First-principles data

When BaNi$_4$InO$_7$ (F$\bar{4}$3m) (uudd state) is calculated with AM05, the total magnetic moment per atom is 0.00 μB/atom.